ordered AlP0.2As0.8(11-20) slab [R3m, rhombohedral], 4.0 Å film; PBE; surface energy σ 0.58 J m-2